Computed values

When the H_i-O_i associate in zinc blende Si0.5Ge0.5 (F-43m) (atomically ordered alloy) is calculated with hybrid DFT (HSE06), the spin magnetic moment in the +1 charge state is 0 Bohr magnetons and the spin magnetic moment in the -1 charge state is 0 Bohr magnetons.